{"formula": "5-atom Pd cluster on hydroxylated α-Al₂O₃(0001), with 15.3 bridging OH per nm²", "case": "lowest-energy structure found, unreacted with the surface", "xc": "rev-vdW-DF2", "remark": "the same calculation in r2SCAN+rVV10 missed its lab check; may include a change of the surface itself", "E_(N−1) + E_1 − E_N (adsorbed clusters and isolated adatom) [eV]": 1.35}
{"formula": "5-atom Ag cluster adsorbed on H-passivated Si(100)-2×1, one H bonded to every dimer atom", "case": "lowest-energy structure found, unreacted with the surface", "xc": "r2SCAN+rVV10", "remark": "this method missed its lab check; rests on an intact structure that is metastable against reacting with the surface", "E_(N−1) + E_1 − E_N (adsorbed clusters and isolated adatom) [eV]": 0.91}
{"formula": "Ru_6 on clean α-MoO₃(010)", "case": "lowest-energy structure found, unreacted with the surface", "xc": "PBEsol", "remark": "the same calculation in r2SCAN+rVV10 missed its lab check; may include a change of the surface itself; an atom lies within the surface", "E_(N−1) + E_1 − E_N (adsorbed clusters and isolated adatom) [eV]": 0.90}
{"formula": "cluster of 5 Au atoms on the clean Ti termination of TiN(111)", "case": "lowest-energy structure found, unreacted with the surface", "xc": "r2SCAN+rVV10", "remark": "this method missed its lab check; the program warned about an electronic state; the slab's magnetism may be an artefact", "E_(N−1) + E_1 − E_N (adsorbed clusters and isolated adatom) [eV]": 0.10}
{"formula": "6-atom Sb nanocluster on adsorbate-free beta-Mo₂N(001)", "case": "lowest-energy structure found, unreacted with the surface", "xc": "PBEsol", "remark": "the same calculation in r2SCAN+rVV10 missed its lab check; a much lower form may have been missed", "E_(N−1) + E_1 − E_N (adsorbed clusters and isolated adatom) [eV]": 0.80}
{"formula": "Co3 cluster adsorbed on monolayer WSe₂", "case": "lowest-energy structure found, unreacted with the surface", "xc": "r2SCAN+rVV10", "remark": "this method missed its lab check; an atom lies within the surface; rests on an intact structure that is metastable against reacting with the surface", "E_(N−1) + E_1 − E_N (adsorbed clusters and isolated adatom) [eV]": 0.84}
{"formula": "Ir_6 on α-cristobalite SiO₂(101) with 4.9 Cl/nm²", "case": "lowest-energy structure found, unreacted with the surface", "xc": "PBEsol", "remark": "the same calculation in r2SCAN+rVV10 missed its lab check; may include a change of the surface itself; rests on an intact structure that is metastable against reacting with the surface; the program warned about an electronic state", "E_(N−1) + E_1 − E_N (adsorbed clusters and isolated adatom) [eV]": 2.77}
{"formula": "a 4-atom Au cluster on bare MgO(100)", "case": "lowest form found, unreacted with the surface", "xc": "r2SCAN+rVV10", "remark": "this method missed its lab check; the program warned about an electronic state", "E_(N−1) + E_1 − E_N (adsorbed clusters and isolated adatom) [eV]": 1.93}
{"formula": "Pd6 cluster on Cu(100)", "case": "lowest-energy structure found, unreacted with the surface", "xc": "RPBE", "remark": "the same calculation in r2SCAN+rVV10 missed its lab check; a larger cell may hold a lower, longer shape; rests on an intact structure that is metastable against reacting with the surface", "E_(N−1) + E_1 − E_N (adsorbed clusters and isolated adatom) [eV]": 0.35}
{"formula": "a 5-atom Ni cluster on bare NiAl(110)", "case": "lowest form found, unreacted with the surface", "xc": "r2SCAN+rVV10", "remark": "this method missed its lab check; a larger cell may hold a lower, longer shape", "E_(N−1) + E_1 − E_N (adsorbed clusters and isolated adatom) [eV]": 0.56}
{"formula": "a 5-atom Al cluster on bare Ge(100), with buckled dimers (p(2×2))", "case": "lowest form found, unreacted with the surface", "xc": "PBEsol", "remark": "the same calculation in r2SCAN+rVV10 missed its lab check; an atom lies within the surface; a much lower form may have been missed; rests on an intact structure that is metastable against reacting with the surface; the flat form isn't level", "E_(N−1) + E_1 − E_N (adsorbed clusters and isolated adatom) [eV]": 0.78}
{"formula": "adsorbed Al6 cluster on fully H-capped 4H-SiC(0001) (one Si–H bond per top-layer Si)", "case": "lowest-energy structure found, unreacted with the surface", "xc": "r2SCAN+rVV10", "remark": "this method missed its lab check; a larger cell may hold a lower, longer shape; rests on an intact structure that is metastable against reacting with the surface", "E_(N−1) + E_1 − E_N (adsorbed clusters and isolated adatom) [eV]": 2.95}
{"formula": "adsorbed cobalt cluster of 4 atoms on clean RuO₂(110)", "case": "lowest-energy structure found, unreacted with the surface", "xc": "PBEsol", "remark": "the same calculation in r2SCAN+rVV10 missed its lab check; rests on an intact structure that is metastable against reacting with the surface; the slab's magnetism may be an artefact", "E_(N−1) + E_1 − E_N (adsorbed clusters and isolated adatom) [eV]": 1.08, "fragmentation energy into adsorbed clusters of 2 and 2 atoms [eV]": 1.82}
{"formula": "W3 cluster on Al(111)", "case": "lowest-energy structure found, unreacted with the surface", "xc": "r2SCAN+rVV10", "remark": "this method missed its lab check; includes a reaction with the surface", "E_(N−1) + E_1 − E_N (adsorbed clusters and isolated adatom) [eV]": 2.75}
{"formula": "Ag5 cluster on Ti(0001)", "case": "lowest-energy structure found, unreacted with the surface", "xc": "RPBE", "remark": "the same calculation in r2SCAN+rVV10 missed its lab check; a larger cell may hold a lower, longer shape; the slab's magnetism may be an artefact", "E_(N−1) + E_1 − E_N (adsorbed clusters and isolated adatom) [eV]": 0.10}